First-principles data

| Formula | Symmetry | System | Theory | Remark | Result | experiment |
|---|---|---|---|---|---|---|
| cubic TaCoBa<sub>2</sub>O<sub>6</sub> | Fm-3m, #225 | W atom occupying a Ta lattice site, 1/4 substitution | GGA-PBEsol | - | substitution energy E<sub>sub</sub> 2.56 eV | - |
| hexagonal WSi<sub>2</sub> | P6<sub>2</sub>22, #180 | - | SCAN | - | calculated band gap 0.27 eV | WSi2 (hexagonal, P6222): band gap = 0.4 eV (film, thermal gap from intrinsic region above 800 K, metastable phase, sheet resistivity vs temperature) |
| rhombohedral ZnRh<sub>4</sub>Hf<sub>2</sub>Sc | R-3m, #166 | Al atom occupying a Zn lattice site, 1/4 substitution | rev-vdW-DF2 | doubtful: it includes the strain energy of another functional's geometry | substitution energy E<sub>sub</sub> -0.54 eV | - |
| trigonal Pb<sub>6</sub>Ca<sub>4</sub>As<sub>6</sub>O<sub>24</sub>BrCl | P-3, #147 | - | GGA-PBEsol | - | formation energy per atom -1.78 eV per atom | - |
| rhombohedral Al<sub>2</sub>AsSb | R-3m, #166 | Te atom occupying a Sb lattice site, 1/13 substitution | HSE | doubtful | substitution energy E<sub>sub</sub> -0.60 eV | - |
| CaAg2Ga | R-3m | - | r2SCAN-L | doubtful: it includes the strain energy of another functional's geometry | formation energy per atom -0.22 eV per atom | - |
| Ga2AlNP2 | Cm | neutral Ga interstitial, 36-atom cell, from the pure elements | HSE | doubtful: it includes the strain energy of another functional's geometry | defect formation enthalpy ΔH<sub>f</sub> 1.76 eV | - |
| monoclinic Sr<sub>4</sub>SiGeF<sub>16</sub> | C2/m, #12 | - | HSE | - | energy relative to the composition-weighted average of Sr<sub>2</sub>SiF<sub>8</sub> and Sr<sub>2</sub>GeF<sub>8</sub> in their C2/m forms 1.143 meV atom⁻¹ | - |
| monoclinic CoCa<sub>2</sub>TeO<sub>6</sub> | P2<sub>1</sub>/c, #14 | (010) surface, film thickness 11.2 Å | HSE | - | ionisation energy 6.30 eV | - |
| triclinic Pb<sub>6</sub>ZnMgS<sub>8</sub> | P-1, #2 | - | SOGGA | - | direction-averaged hole mass m<sub>h</sub> (harmonic mean) 0.218 m0 | - |
| B2 AlIr | - | Rh atom occupying an Ir lattice site, 1/16 substitution | r2SCAN+SOC | - | substitution energy E<sub>sub</sub> -0.33 eV | - |
| rhombohedral CrLaAs<sub>2</sub> | R-3m, #166 | (11-20) surface, film thickness 4.0 Å | HSE | - | calculated band gap 0.00 eV | - |